Computed values

Q: What does DFT (r2SCAN) give for TiSn3O8 [R-3] (remark: doubtful: it includes the strain energy of another functional's geometry)?
A: The alloy formation enthalpy from the Pa3̄ parent compounds SnO₂ and TiO₂ is 5.380 meV atom⁻¹.